Simulation summary

According to r²SCAN+rVV10, MgHg2Te3 (P-3m1, trigonal) has a calculated band gap of 0.00 eV.
At the MACE-MPA-0 (machine-learned potential) level, Al2Ni (I4_1/amd, tetragonal) shows an energy of formation of -0.41 eV per atom.
At the HSE06 level, InAl5As4P2 (P3m1) (at 2 GPa) shows an onset of strong absorption (10 per μm) of 3.600 eV, a reflectance at 589 nm of 24.61 %, a refractive index at 589 nm of 2.969, an extinction coefficient at 589 nm of 0.000, a refractive index at 193 nm of 2.050 and an extinction coefficient at 193 nm of 2.935.
According to vdW-DF3-opt2, Pb2BO3Br (P321) has a hole mass (harmonic mean over directions) of 1.083 m_e.